r2SCAN+rVV10 with HSE06 band edges gives P63/m Ba4Ta2O9(0001) on I-42d CuGaS2(101) a valence offset (film less substrate) of -0.689 eV and a conduction offset (film less substrate) of 2.73 eV.

r2SCAN+rVV10 predicts that Pd (110) deposited on Ba2ZnAs2 (010) has a shortest distance across of 2.45 Å and an interface dipole of 2.76 eV.